First-principles data

## amorphous indium-zinc oxide (2:1 In:Zn), O atom (bonded to 4 In; 3.32 Å from the defect) at interstitial H (charge +1; as a hydroxyl; nearest metals Zn at 2.4 Å, In at 2.6 Å, Zn at 2.8 Å, In at 2.9 Å and In at 2.9 Å)
r²SCAN results
remark: such values missed their lab check; a learned potential made the glass
quadrupole coupling C_Q of ¹⁷O: 2.21 MHz
field-gradient asymmetry η: 0.87

## amorphous gallium-zinc oxide (2:1 Ga:Zn), O atom (bonded to 2 Ga and 1 Zn; 3.39 Å from the defect) at an O vacancy holding two H (charge +2; as one H on metal and a hydroxyl; the missing O was bonded to 2 Ga and 1 Zn; nearest metals Ga at 1.8 Å, Ga at 1.9 Å, Zn at 3.2 Å, Ga at 3.4 Å and Ga at 3.5 Å)
HSE06 on r²SCAN geometries results
remark: such values missed their lab check; a learned potential made the glass
quadrupole coupling C_Q of ¹⁷O: 5.75 MHz

## amorphous 1:3:2 indium-gallium-zinc oxide, O atom (bonded to 2 Ga and 1 Zn; 2.82 Å from the defect) at interstitial H (charge -1; as H on metal; nearest metals Ga at 1.8 Å, Zn at 1.8 Å, Zn at 2.8 Å, In at 2.9 Å and Ga at 3.1 Å)
r²SCAN results
remark: such values missed their lab check; a learned potential made the glass; usually not the lowest form at this charge
quadrupole coupling C_Q of ¹⁷O: 4.45 MHz
field-gradient asymmetry η: 0.30

## amorphous indium-gallium oxide (2:1 In:Ga), O atom (bonded to 2 In and 2 Ga; 2.93 Å from the defect) at an O vacancy holding two H (charge +2; as one H on metal and a hydroxyl; the missing O was bonded to 2 In and 2 Ga; nearest metals Ga at 1.9 Å, In at 2.2 Å, In at 2.3 Å, Ga at 3.3 Å and Ga at 3.5 Å)
LAK on r²SCAN geometries results
remark: such values missed their lab check; a learned potential made the glass
quadrupole coupling C_Q of ¹⁷O: 1.61 MHz

## amorphous 2:3:1 indium-gallium-zinc oxide, O atom (bonded to 1 In and 2 Ga; 3.85 Å from the defect) at an O vacancy (charge 0; the missing O was bonded to 2 In, 1 Ga and 1 Zn; nearest metals In at 1.9 Å, Ga at 2.2 Å, Zn at 2.4 Å, In at 2.8 Å and Ga at 3.5 Å)
LAK on r²SCAN geometries results
remark: such values missed their lab check; a learned potential made the glass
quadrupole coupling C_Q of ¹⁷O: 5.03 MHz

## amorphous In-Zn oxide (In:Zn = 1:2), O atom (bonded to 2 In and 2 Zn at 1.99 to 2.11 Å), defect-free, quenched sample 6
HSE06 on r²SCAN geometries results
remark: such values missed their lab check; a learned potential made the glass; the sign means little, as η is near 1
quadrupole coupling C_Q of ¹⁷O: 2.77 MHz

## amorphous In-Ga-Zn oxide (In:Ga:Zn = 2:1:1), O atom (neighbours Zn at 1.90 Å (which has 3 O), In at 2.11 Å (6 O), In at 2.16 Å (3 O); 2.75 Å from the defect) at an O vacancy with one H 2.3 Å away (charge -1; as H on metal; the missing O was bonded to 1 In, 1 Ga and 1 Zn; the metals nearest to the vacant site are Ga at 1.6 Å, In at 1.8 Å, Zn at 2.6 Å, Zn at 2.9 Å and Ga at 3.4 Å)
LAK on r²SCAN geometries results
remark: such values missed their lab check; a learned potential made the glass; metals trap two of the electrons, and in HSE06 such forms are almost never as stable as charge +1
quadrupole coupling C_Q of ¹⁷O: 4.28 MHz
field-gradient asymmetry η: 0.50

## amorphous 1:2:1 indium-gallium-zinc oxide, O atom (bonded to 3 In and 1 Ga; 2.51 Å from the defect) at an O vacancy with one H 2.3 Å away (charge -1; as H on metal; the missing O was bonded to 1 In, 2 Ga and 1 Zn; the metals nearest to the vacant site are Ga at 1.6 Å, In at 1.7 Å, Ga at 2.5 Å, Zn at 2.6 Å and In at 3.7 Å)
LAK on r²SCAN geometries results
remark: such values missed their lab check; a learned potential made the glass; metals trap two of the electrons, and in HSE06 such forms are almost never as stable as charge +1
quadrupole coupling C_Q of ¹⁷O: 3.05 MHz